First-principles data

Within HSE06 hybrid DFT, the oxygen vacancy with an added nitrogen atom near the interface of SiO2 deposited on GaN(1-100) (0.7 Å into the amorphous SiO2 from interface 1) (remark: one site in one model; the defect moves or rebonds away from this site; includes a wider rearrangement of the stack; not checked against measurements) is found to have a dissociation energy for release of a free N atom, defect charge q = +2 in both initial and final states of 3.38 eV, a dissociation energy for release of a free N atom, defect charge q = +1 in both initial and final states of 3.53 eV and a binding energy of N in the p-type limit (E_F at the GaN VBM, free-atom reference, positive if bound) of 3.38 eV.

S on C's site next to Ti on Si's site in 4H-SiC in P63mc (4H polytype, charge +2, C3v symmetry, atom: the defect's S, with 3 Si and 1 Ti as neighbours) was studied in PBEsol at r²SCAN's lattice, where its largest wavenumber from the one-atom partial Hessian (rest of the lattice frozen) equals 389 1/cm.

Within DD-PBE0, an O vacancy holding one H in amorphous In-Sn oxide (In:Sn = 5:1) (Fermi level at the conduction band minimum, against ½O2 and ½H2) (remark: a learned potential made the glass; not checked against measurements; some of its traps are shallow in r2SCAN, and may ionise in a larger cell; at some sites another trap is over 1 eV lower) is found to have a site-to-site variation (standard deviation) of ΔH_f for the defect with charge -1 of 0.77 eV.

Within DD-r²SCAN, Ti-site Os (OsTi) in rutile (titania) (net spin 2 μB at charge 0 and 1 μB at charge -1) (remark: depends on the cell's size) is found to have an acceptor ionization energy (−1/0) of 2.81 eV and an E_CBM - E(−1/0) of 0.66 eV.

the reaction NiCp2* → Ni(Cp)* + (Cp)* on Ni/Si-terminated NiSi(111) precovered with 5.2 CH3 per nm² (1.54 nm² cell) was studied in RPBE//rev-vdW-DF2 (remark: a lower path, on which other bonds change too, may exist; DFT didn't follow the whole path; the saddle is mainly another motion than the bond's breaking; the clean surface's value is doubtful), where its transition-state destabilization relative to the clean surface, both energies referenced to the gas (positive = less stable) equals 2.97 eV.

Ga-site Fe adjacent to O-site F (FeGa–FO) in beta-gallia in C2/m, #12 (charge 0, spin 2, on the O site with 3 Ga at a mean 1.91 Å and the Ga site with 6 O at a mean 2.00 Å, about C1 symmetry, nucleus: O with 2 Ga at 1.80 to 1.90 Å and 1 Fe at 2.06 Å, 2.06 Å from the atom with the most spin) was studied in r²SCAN on HSE06 geometries, where its nuclear quadrupole coupling constant of ¹⁷O equals -4.26 MHz and its Voronoi spin population of the atom equals 0.055 electrons.

The V_Ru–He complex in ruthenium monosilicide in Pm-3m, #221 (He next to 8 Si and 6 Ru) was studied in r2SCAN meta-GGA, where its minimum He-Si distance equals 2.45 angstrom, its minimum He-Ru distance equals 2.93 angstrom and its distance from He to the nearest ideal Ru lattice site (vacant) equals 0.00 angstrom.

WCl6* dissociation into WCl5* and Cl* on the Si-terminated (112) surface of tetragonal WSi2 with 7.2 preadsorbed H atoms per nm² (1.24 nm² cell) was studied in harmonic transition-state theory on rev-vdW-DF2 (remark: this method missed its lab check on clean surfaces' barriers; the layer rearranges into a higher form than its reference, and a lower one may exist; a ligand has nearly left the adsorbed molecule; no saddle, and the path may rise further; may be too fast, as any rise to the separated fragments isn't counted), where its log10(k_f/s⁻¹) at 200 °C equals 10.4, its log10(k_f/s⁻¹) at 300 °C equals 10.8 and its log10(k_f/s⁻¹) at 400 °C equals 11.0.

Within RPBE molecular dynamics, one impact of a neutral 25 eV Ar atom on fluorinated monoclinic HfO2(-111), with 18.3 F per nm², after adding 3.1 HF per nm² (incident along the normal, aimed at a point 0.1 Å from the highest Hf atom, on a line that passes 0.82 Å from F 1.7 Å above the top and 0.10 Å from Hf at the top, slab at 0 K) (remark: not checked against measurements; one trajectory, not a mean) is found to have a kinetic energy retained by the reflected argon of 5.75 eV and an E_out/E_in for reflected Ar of 23.0 %.

the fourth transition state in the aqueous cleavage of the Si-N bond of SiF3-N(CH3)SiH3 (a cluster model of SiCN) by water (helped by H3PO4) (3 further explicit waters, etchant at 1 mol/L, associative path; at this point: Si-O breaks and H transfer) was studied in B3LYP-D4/C-PCM, where its silicon–nitrogen separation along the bond to the leaving group equals 1.958 angstrom and its imaginary frequency magnitude equals 58 1/cm.

Within DFT (PBEsol), the band of the S-H stretch of SH bonded to Zn (mixed with the free S-H stretch of hydrogen-bonded SH2 bonded to Zn; one mode per cell) on zinc-blende ZnS(110) with 1 ML of H2S (one per surface Zn), one-third dissociated into SH and H (1.2 nm² cell) (remark: not checked against measurements; rough, from few k-points) is found to have an infrared intensity per cell, sum of the two in-plane polarizations of 13 km/mol.

an adlayer of CH3O on Al/Cu-terminated θ-CuAl2(101) (1.41 nm² cell) was studied in r²SCAN+rVV10//rev-vdW-DF2 (remark: not checked against measurements), where its coverage-dependent average formation energy per adsorbate, θ = 0.7 nm⁻², relative to CH4, H2O and H2 in the gas phase equals -0.22 eV and its coverage-dependent average formation energy per adsorbate, θ = 7.1 nm⁻², relative to CH4, H2O and H2 in the gas phase equals -0.15 eV.

Li on Ga's site next to Mg on Ga's site in wurtzite GaN in P63mc (net spin 2 μB at charge -1 and 1 μB at charge -2) was studied in DD-r²SCAN (remark: the pair isn't bound at some charges; from an extrapolated curve; such barriers missed their lab check, and real ones can be far lower), where its ΔE_b for electron capture, q = -1 (classical, from potential energy curves along the configuration coordinate) equals 0.76 eV, its Marcus electron-capture barrier, q = -1 equals 0.99 eV, its classical h⁺ capture barrier (CCD curve crossing, q_initial = -2) equals 0.21 eV and its Marcus barrier for hole capture in charge state -2 equals 0.11 eV.

N on Si's site next to S on Si's site in diamond cubic Si in Fd-3m (charge 0, spin 1/2, about C3v symmetry) was studied in PBEsol on HSE06 geometries (remark: the cell is far too small for this state; sensitive to the k-mesh), where its integrated spin density summed over all N sites equals 0.02 electrons, its integrated spin density summed over all S sites equals 0.03 electrons and its integrated spin density summed over all Si sites equals 0.95 electrons.

interstitial F in amorphous Ga-Zn-O with an Ga/Zn atomic ratio of 2/1 (at a site where it rests at charge -1 as a fluoride ion, with F bonded to Zn at 2.05 Å, Zn at 2.09 Å, Zn at 2.29 Å, Zn at 2.33 Å, Fermi level at the conduction band minimum, against ½F2) was studied in HISS (remark: a learned potential made the glass; not checked against measurements; one site in one model; includes a lasting rearrangement of the glass), where its E_f (q = -1) equals -4.27 eV.

gas-phase RuOF4 + HN(CH3)2 ⟶ RuO(N(CH3)2)F3 + HF was studied in ωB97X-D3(BJ), where its entropy of activation at 298 K and 1 bar (singlet pathway, from separated reactants) equals -178.0 J/(mol K) and its ΔE_ZPE (singlet TS minus separated reactants) equals -5.3 kJ mol⁻¹.